Relaxed structures from a DFT study of Bi on Ge's site at the 90° Shockley partial in Ge (Fd-3m)

They can include metastable forms and reference structures, such as a clean host or a free molecule. Learned potentials proposed many of the starting structures, and made any amorphous part.

The defect in the dipole's cell (BiGe575, charge +1), relaxed in r2SCAN:
576
Lattice="19.6782 -19.7375 0.0104 21.9969 19.7375 -0.0297 0 0 16.0607" pbc="T T T"
Ge 20.504 -16.852 0.015
Ge 22.785 -16.016 0.013
Ge 15.738 -13.562 0.012
Ge 22.695 -13.559 0.009
Ge 18.056 -12.735 0.013
Ge 24.973 -12.693 0.006
Ge 11.02 -10.296 0.02
Ge 18.025 -10.269 0.009
Ge 24.945 -10.252 0.002
Ge 20.346 -9.451 0.007
Ge 20.376 -6.989 0.008
Ge 27.267 -6.996 -0.006
Ge 15.736 -6.16 0.002
Ge 22.7 -6.167 0.004
Ge 29.572 -6.192 0.017
Ge 8.618 -6.141 0.01
Ge 8.531 -3.665 -0.002
Ge 15.836 -3.691 0.003
Ge 22.806 -3.706 0.005
Ge 29.609 -3.747 0.025
Ge 3.83 -2.873 0.021
Ge 18.208 -2.882 0.002
Ge 25.138 -2.887 -0.003
Ge 18.521 -0.43 0.009
Ge 1.128 0.42 0.032
Ge 20.856 0.411 -0.01
Ge 35.526 2.824 0.004
Ge 7.671 2.919 -0.005
Ge 21.152 2.863 0.003
Ge 14.355 3.018 0.016
Ge 30.625 3.583 0.04
Ge 23.5 3.692 0.001
Ge 37.828 3.71 -0.005
Ge 16.658 3.763 0.004
Ge 30.656 6.085 0.016
Ge 16.714 6.199 0.007
Ge 23.614 6.155 0.003
Ge 33.004 6.936 -0.01
Ge 19.019 7.005 0.003
Ge 25.954 6.972 0.002
Ge 25.991 9.441 0.002
Ge 12.145 9.457 -0.011
Ge 19.039 9.453 0.005
Ge 14.44 10.258 0.03
Ge 21.341 10.288 0.017
Ge 28.324 10.262 0.011
Ge 21.314 12.747 -0.005
Ge 28.296 12.741 -0.002
Ge 16.711 13.513 -0.012
Ge 23.618 13.572 -0.006
Ge 23.524 16.032 -0.012
Ge 18.886 16.85 -0.009
Ge 3.494 -0.41 0.082
Ge 7.95 0.451 0.072
Ge 14.425 12.69 0.058
Ge 31.918 -2.984 0.152
Ge 13.924 0.641 0.275
Ge 32.481 -0.643 0.68
Ge 11.604 0.649 1.304
Ge 34.79 -0.627 1.723
Ge 11.041 3.001 1.841
Ge 12.203 -6.082 1.943
Ge 12.236 -3.576 1.875
Ge 24.342 0.399 1.936
Ge 8.713 7.067 1.937
Ge 17.048 -16.846 2.022
Ge 19.342 -16.01 2.024
Ge 19.237 -13.554 2.018
Ge 26.122 -13.527 1.998
Ge 14.509 -12.794 2.018
Ge 21.539 -12.73 2.015
Ge 14.51 -10.297 2.01
Ge 21.504 -10.274 2.011
Ge 28.368 -10.25 1.982
Ge 16.847 -9.463 2.019
Ge 30.677 -9.494 2.002
Ge 9.846 -9.435 2.025
Ge 23.806 -9.44 2.012
Ge 30.677 -7.076 2.009
Ge 16.878 -6.984 2.022
Ge 23.834 -6.99 2.011
Ge 9.85 -6.925 2.012
Ge 19.223 -6.172 2.017
Ge 26.144 -6.175 2.003
Ge 5.036 -3.685 2.034
Ge 19.328 -3.705 2.02
Ge 26.238 -3.724 2.005
Ge 35.216 -3.015 2.009
Ge 21.677 -2.88 2.009
Ge 28.548 -2.915 2.042
Ge 7.358 -2.824 2.043
Ge 14.68 -2.817 1.987
Ge 28.809 -0.453 1.96
Ge 21.968 -0.425 1.99
Ge 17.491 0.421 2.038
Ge 39.368 0.429 1.987
Ge 4.263 2.888 2.014
Ge 17.716 2.878 2.015
Ge 24.661 2.853 1.994
Ge 34.174 3.533 2
Ge 27.055 3.641 1.989
Ge 20.039 3.7 2.01
Ge 6.508 3.769 1.98
Ge 13.269 3.897 1.997
Ge 27.134 6.123 1.997
Ge 34.164 6.053 1.993
Ge 20.144 6.158 2.007
Ge 13.293 6.302 2.01
Ge 29.496 6.92 2.038
Ge 15.602 7.035 2.014
Ge 22.463 6.99 2.005
Ge 29.515 9.425 2.014
Ge 15.601 9.462 2.025
Ge 22.504 9.453 2.004
Ge 17.892 10.284 2.008
Ge 24.824 10.283 2.002
Ge 17.86 12.728 2.006
Ge 24.799 12.75 2
Ge 20.145 13.565 2
Ge 27.119 13.584 2.003
Ge 20.049 16.016 1.991
Ge 22.328 16.854 1.992
Ge 22.015 19.316 2.002
Ge 32.962 -6.278 2.102
Ge 15.177 -0.386 2.085
Ge 4.67 0.437 2.088
Ge 31.716 2.76 2.114
Ge 32.951 -3.855 2.162
Ge 7.084 -0.354 2.196
Ge 31.102 0.353 2.416
Ge 11.74 -0.356 3.607
Ge 35.755 0.357 3.826
Ge 11.133 -2.764 3.909
Ge 38.17 -0.426 3.932
Ge 27.665 0.377 3.937
Ge 9.885 3.854 3.861
Ge 9.869 6.277 3.921
Ge 20.513 -16.847 4.031
Ge 22.792 -16.008 4.031
Ge 15.73 -13.582 4.021
Ge 22.69 -13.558 4.023
Ge 18.05 -12.749 4.023
Ge 24.977 -12.728 4.016
Ge 11.019 -10.303 4.023
Ge 18.025 -10.283 4.021
Ge 24.936 -10.285 4.015
Ge 20.345 -9.461 4.019
Ge 27.228 -9.468 3.999
Ge 13.344 -9.428 4.007
Ge 20.378 -7 4.018
Ge 27.232 -7.042 4.01
Ge 13.356 -6.923 3.985
Ge 29.54 -6.308 4.013
Ge 22.697 -6.17 4.016
Ge 8.689 -6.053 4.03
Ge 15.718 -6.131 4.026
Ge 29.569 -3.903 4.026
Ge 36.33 -3.766 4.042
Ge 22.802 -3.714 4.012
Ge 15.79 -3.649 4.034
Ge 8.673 -3.531 4.023
Ge 3.801 -2.883 4.03
Ge 18.185 -2.866 4.029
Ge 25.125 -2.894 4.006
Ge 3.475 -0.419 4.037
Ge 25.354 -0.44 3.98
Ge 1.149 0.429 4.01
Ge 20.874 0.409 4.032
Ge 28.169 2.808 4.034
Ge 35.488 2.827 3.98
Ge 14.29 2.907 3.981
Ge 21.165 2.864 4.012
Ge 7.619 3.017 4.013
Ge 16.603 3.709 4.017
Ge 23.515 3.689 4.001
Ge 37.81 3.688 3.989
Ge 16.692 6.162 4.018
Ge 23.627 6.158 4.002
Ge 33.004 6.924 4.01
Ge 19.001 6.982 4.008
Ge 25.97 6.978 4
Ge 12.155 7.072 4.014
Ge 19.028 9.433 4.006
Ge 12.139 9.49 4.018
Ge 26.011 9.458 3.999
Ge 14.448 10.248 4.034
Ge 21.33 10.277 3.987
Ge 28.349 10.297 4.011
Ge 21.304 12.736 4.003
Ge 28.345 12.794 4.003
Ge 16.709 13.529 4.021
Ge 23.607 13.561 4
Ge 23.503 16.018 3.998
Ge 18.892 16.863 3.991
Ge 18.5 -0.413 4.085
Ge 14.034 0.445 4.063
Ge 30.612 3.572 4.148
Ge 30.65 6.077 4.078
Ge 14.441 12.669 4.074
Ge 31.797 -3.004 4.183
Ge 8.049 0.629 4.3
Ge 31.237 -0.652 4.719
Ge 10.359 0.64 5.34
Ge 28.918 -0.648 5.748
Ge 39.348 0.414 5.941
Ge 10.918 2.982 5.869
Ge 17.018 -16.86 6.032
Ge 19.321 -16.026 6.036
Ge 19.224 -13.567 6.034
Ge 26.121 -13.51 6.038
Ge 14.556 -12.74 6.028
Ge 21.529 -12.742 6.032
Ge 14.531 -10.262 6.014
Ge 21.492 -10.286 6.031
Ge 28.381 -10.26 6.001
Ge 23.795 -9.46 6.023
Ge 30.678 -9.461 6.037
Ge 9.857 -9.441 6.031
Ge 16.864 -9.447 6.025
Ge 16.893 -6.979 6.022
Ge 23.816 -7.013 6.025
Ge 30.675 -7.041 6.045
Ge 9.851 -6.936 6.032
Ge 19.234 -6.17 6.024
Ge 26.121 -6.208 6.017
Ge 12.199 -6.089 6.009
Ge 26.182 -3.773 6.02
Ge 5.019 -3.704 6.026
Ge 19.343 -3.709 6.023
Ge 12.224 -3.587 5.984
Ge 28.483 -3.025 6.007
Ge 21.69 -2.881 6.021
Ge 35.166 -2.917 6.027
Ge 7.322 -2.819 6.019
Ge 21.986 -0.43 6.031
Ge 34.892 -0.449 5.951
Ge 24.323 0.403 6.008
Ge 4.27 2.902 6.028
Ge 17.701 2.869 6.027
Ge 24.646 2.851 6.008
Ge 13.228 3.741 5.997
Ge 20.034 3.687 6.016
Ge 27.013 3.678 6.019
Ge 34.316 3.666 6.025
Ge 6.52 3.794 6.042
Ge 20.136 6.148 6.01
Ge 27.119 6.15 6.015
Ge 34.234 6.142 6.014
Ge 13.26 6.186 6.005
Ge 8.73 7.046 5.956
Ge 15.566 6.988 6.025
Ge 22.459 6.972 6.006
Ge 15.566 9.428 6.036
Ge 22.512 9.437 5.962
Ge 29.524 9.45 6.015
Ge 17.86 10.253 5.998
Ge 24.829 10.278 6.005
Ge 17.859 12.697 6.013
Ge 24.797 12.743 6
Ge 20.13 13.588 5.99
Ge 27.117 13.568 6.008
Ge 20.05 16.04 6
Ge 22.338 16.859 6.005
Ge 22.037 19.326 5.981
Ge 32.972 -6.265 6.087
Ge 32.951 -3.843 6.142
Ge 14.635 -2.816 6.067
Ge 6.804 -0.382 6.129
Ge 4.501 0.436 6.067
Ge 17.319 0.424 6.095
Ge 31.994 2.799 6.137
Ge 29.474 6.961 6.051
Ge 14.893 -0.348 6.202
Ge 32.613 0.387 6.433
Ge 10.23 -0.388 7.619
Ge 21.238 10.363 7.834
Ge 10.857 -2.8 7.915
Ge 27.949 0.338 7.85
Ge 36.038 0.385 7.925
Ge 9.889 3.843 7.911
Ge 20.504 -16.852 8.045
Ge 22.786 -16.016 8.043
Ge 15.737 -13.563 8.042
Ge 22.695 -13.559 8.04
Ge 18.055 -12.735 8.044
Ge 24.973 -12.693 8.037
Ge 11.016 -10.296 8.045
Ge 18.023 -10.269 8.04
Ge 24.946 -10.252 8.034
Ge 13.352 -9.454 8.024
Ge 20.345 -9.451 8.038
Ge 27.247 -9.434 8.008
Ge 13.381 -6.966 8
Ge 20.375 -6.989 8.038
Ge 27.267 -6.995 8.025
Ge 15.735 -6.161 8.032
Ge 22.7 -6.167 8.034
Ge 29.573 -6.192 8.047
Ge 8.623 -6.138 8.038
Ge 36.319 -3.79 8.01
Ge 8.534 -3.662 8.027
Ge 15.835 -3.692 8.032
Ge 22.805 -3.706 8.034
Ge 3.834 -2.869 8.049
Ge 18.207 -2.884 8.031
Ge 25.137 -2.884 8.025
Ge 18.52 -0.433 8.038
Ge 25.523 -0.441 7.957
Ge 38.341 -0.428 7.986
Ge 20.855 0.406 8.018
Ge 28.214 2.806 7.984
Ge 35.526 2.822 8.034
Ge 7.672 2.921 8.024
Ge 21.149 2.857 8.027
Ge 14.352 3.018 8.045
Ge 23.508 3.66 8.015
Ge 37.828 3.709 8.026
Ge 16.656 3.759 8.032
Ge 23.635 6.117 7.987
Ge 30.658 6.086 8.042
Ge 16.71 6.197 8.035
Ge 9.863 6.263 7.965
Ge 33.005 6.936 8.019
Ge 12.161 7.037 8.008
Ge 19.02 6.996 8.017
Ge 25.967 6.963 8.033
Ge 18.986 9.446 8.013
Ge 26.035 9.435 7.986
Ge 12.151 9.457 8.017
Ge 28.358 10.265 8.025
Ge 28.301 12.746 8.021
Ge 21.302 12.803 8.001
Ge 16.711 13.514 8.011
Ge 23.628 13.576 8.007
Ge 23.525 16.037 8.016
Ge 18.89 16.843 8.013
Ge 29.609 -3.747 8.056
Ge 3.495 -0.407 8.112
Ge 1.128 0.419 8.061
Ge 7.952 0.454 8.1
Ge 30.625 3.583 8.069
Ge 14.449 10.257 8.052
Ge 14.425 12.689 8.086
Ge 31.919 -2.984 8.183
Ge 13.923 0.639 8.304
Ge 32.482 -0.643 8.711
Ge 11.604 0.65 9.334
Ge 34.791 -0.628 9.753
Ge 12.235 -3.578 9.905
Ge 11.04 3.002 9.871
Ge 19.236 -13.555 10.048
Ge 26.123 -13.526 10.029
Ge 14.508 -12.794 10.049
Ge 21.538 -12.731 10.045
Ge 14.506 -10.297 10.041
Ge 21.503 -10.274 10.042
Ge 28.373 -10.249 10.012
Ge 16.844 -9.464 10.05
Ge 30.685 -9.494 10.032
Ge 23.806 -9.44 10.042
Ge 30.679 -7.076 10.039
Ge 23.834 -6.989 10.041
Ge 9.85 -6.925 10.043
Ge 19.222 -6.173 10.047
Ge 26.143 -6.172 10.033
Ge 12.203 -6.083 9.973
Ge 26.236 -3.719 10.036
Ge 35.218 -3.016 10.039
Ge 21.677 -2.881 10.039
Ge 14.678 -2.822 10.018
Ge 28.808 -0.452 9.99
Ge 21.967 -0.426 10.02
Ge 24.342 0.394 9.967
Ge 39.367 0.424 10.017
Ge 24.664 2.847 10.024
Ge 4.264 2.889 10.044
Ge 17.699 2.86 10.045
Ge 34.174 3.532 10.03
Ge 27.058 3.634 10.019
Ge 20.021 3.663 10.041
Ge 6.509 3.77 10.01
Ge 13.27 3.897 10.027
Ge 20.093 6.116 10.037
Ge 27.144 6.116 10.027
Ge 34.164 6.053 10.023
Ge 13.294 6.302 10.041
Ge 22.462 6.751 10.035
Ge 15.604 7.034 10.044
Ge 8.714 7.067 9.967
Ge 29.522 9.424 10.045
Bi 22.503 9.454 10.034
Ge 17.888 10.293 10.039
Ge 25.049 10.363 10.031
Ge 17.851 12.735 10.037
Ge 24.821 12.809 10.03
Ge 20.135 13.568 10.03
Ge 27.148 13.612 10.033
Ge 20.049 16.019 10.022
Ge 22.33 16.853 10.022
Ge 22.016 19.315 10.032
Ge 17.047 -16.85 10.052
Ge 19.341 -16.012 10.054
Ge 9.851 -9.435 10.056
Ge 16.877 -6.984 10.052
Ge 32.965 -6.279 10.133
Ge 5.049 -3.663 10.064
Ge 19.328 -3.706 10.051
Ge 28.548 -2.914 10.072
Ge 7.37 -2.812 10.073
Ge 15.171 -0.392 10.115
Ge 4.672 0.438 10.118
Ge 17.484 0.407 10.069
Ge 31.715 2.761 10.144
Ge 29.503 6.919 10.068
Ge 15.599 9.461 10.056
Ge 32.953 -3.856 10.192
Ge 7.09 -0.345 10.227
Ge 31.101 0.353 10.446
Ge 11.739 -0.356 11.638
Ge 11.135 -2.764 11.941
Ge 35.757 0.355 11.857
Ge 9.886 3.855 11.892
Ge 24.978 -12.728 12.047
Ge 24.938 -10.285 12.045
Ge 20.345 -9.461 12.049
Ge 27.229 -9.467 12.028
Ge 13.341 -9.428 12.039
Ge 20.377 -7 12.049
Ge 27.232 -7.041 12.039
Ge 13.355 -6.923 12.016
Ge 29.541 -6.307 12.043
Ge 22.697 -6.17 12.047
Ge 22.801 -3.713 12.043
Ge 25.124 -2.891 12.038
Ge 25.352 -0.436 12.016
Ge 38.172 -0.431 11.965
Ge 1.149 0.429 12.041
Ge 27.664 0.376 11.969
Ge 35.488 2.826 12.01
Ge 14.288 2.906 12.013
Ge 21.162 2.858 12.049
Ge 7.62 3.02 12.045
Ge 16.601 3.706 12.05
Ge 23.523 3.657 12.047
Ge 37.81 3.687 12.019
Ge 9.87 6.277 11.951
Ge 33.004 6.924 12.042
Ge 25.983 6.969 12.03
Ge 12.157 7.072 12.045
Ge 28.35 12.799 12.04
Ge 23.616 13.564 12.048
Ge 23.505 16.023 12.03
Ge 18.896 16.856 12.03
Ge 20.513 -16.847 12.061
Ge 22.792 -16.008 12.062
Ge 15.729 -13.582 12.051
Ge 22.691 -13.558 12.053
Ge 18.05 -12.75 12.053
Ge 11.015 -10.303 12.059
Ge 18.024 -10.283 12.051
Ge 8.694 -6.05 12.063
Ge 15.717 -6.132 12.057
Ge 29.569 -3.903 12.056
Ge 36.33 -3.766 12.074
Ge 15.789 -3.651 12.065
Ge 8.676 -3.528 12.055
Ge 3.805 -2.88 12.063
Ge 18.184 -2.869 12.06
Ge 3.476 -0.417 12.068
Ge 18.499 -0.417 12.117
Ge 14.034 0.444 12.094
Ge 20.873 0.404 12.065
Ge 28.168 2.807 12.068
Ge 23.648 6.12 12.078
Ge 30.652 6.077 12.112
Ge 16.687 6.161 12.052
Ge 19.001 6.973 12.055
Ge 18.974 9.426 12.06
Ge 12.145 9.491 12.051
Ge 26.055 9.451 12.076
Ge 14.457 10.247 12.073
Ge 28.382 10.3 12.058
Ge 14.442 12.668 12.107
Ge 21.293 12.791 12.058
Ge 16.709 13.53 12.059
Ge 31.797 -3.005 12.212
Ge 30.612 3.572 12.179
Ge 21.226 10.35 12.231
Ge 8.05 0.633 12.332
Ge 31.237 -0.652 12.749
Ge 10.359 0.641 13.373
Ge 28.918 -0.648 13.779
Ge 10.919 2.982 13.901
Ge 14.531 -10.263 14.045
Ge 28.381 -10.26 14.03
Ge 26.121 -6.208 14.047
Ge 12.199 -6.09 14.041
Ge 12.224 -3.587 14.016
Ge 28.483 -3.026 14.037
Ge 34.892 -0.449 13.982
Ge 24.323 0.403 14.05
Ge 39.348 0.414 13.972
Ge 13.229 3.741 14.029
Ge 34.234 6.142 14.045
Ge 13.26 6.186 14.037
Ge 8.73 7.046 13.986
Ge 24.797 12.743 14.049
Ge 27.117 13.568 14.044
Ge 20.05 16.04 14.049
Ge 22.339 16.859 14.041
Ge 22.038 19.326 14.012
Ge 17.018 -16.86 14.062
Ge 19.321 -16.026 14.066
Ge 19.224 -13.567 14.065
Ge 26.121 -13.51 14.069
Ge 14.556 -12.74 14.058
Ge 21.529 -12.742 14.062
Ge 21.492 -10.286 14.06
Ge 23.795 -9.46 14.052
Ge 30.679 -9.461 14.067
Ge 9.856 -9.441 14.073
Ge 16.864 -9.447 14.056
Ge 16.893 -6.979 14.053
Ge 23.816 -7.013 14.055
Ge 30.675 -7.04 14.075
Ge 9.851 -6.936 14.067
Ge 32.972 -6.264 14.119
Ge 19.234 -6.17 14.055
Ge 26.182 -3.773 14.051
Ge 5.019 -3.704 14.059
Ge 19.343 -3.709 14.055
Ge 21.69 -2.881 14.053
Ge 35.166 -2.917 14.06
Ge 7.322 -2.819 14.051
Ge 14.635 -2.816 14.098
Ge 21.986 -0.43 14.067
Ge 4.501 0.436 14.099
Ge 17.319 0.424 14.126
Ge 4.27 2.902 14.059
Ge 17.7 2.868 14.06
Ge 24.645 2.851 14.066
Ge 20.034 3.686 14.052
Ge 27.013 3.678 14.053
Ge 34.316 3.666 14.055
Ge 6.519 3.794 14.073
Ge 20.136 6.148 14.06
Ge 27.119 6.15 14.058
Ge 15.566 6.988 14.062
Ge 22.459 6.972 14.055
Ge 29.474 6.961 14.085
Ge 15.566 9.428 14.085
Ge 22.512 9.436 14.099
Ge 29.523 9.45 14.073
Ge 17.86 10.253 14.073
Ge 24.829 10.278 14.053
Ge 17.859 12.697 14.05
Ge 20.13 13.588 14.067
Ge 32.951 -3.843 14.172
Ge 6.804 -0.382 14.16
Ge 14.893 -0.348 14.234
Ge 31.994 2.799 14.169
Ge 32.613 0.387 14.463
Ge 10.228 -0.389 15.651
Ge 10.854 -2.801 15.947
Ge 27.949 0.339 15.882
Ge 9.887 3.842 15.942
Ge 27.245 -9.435 16.037
Ge 13.382 -6.965 16.032
Ge 36.318 -3.789 16.043
Ge 25.525 -0.445 15.993
Ge 38.34 -0.423 16.019
Ge 36.036 0.387 15.955
Ge 28.214 2.807 16.018
Ge 9.861 6.263 15.996
Ge 12.159 7.037 16.04
Ge 13.354 -9.453 16.057
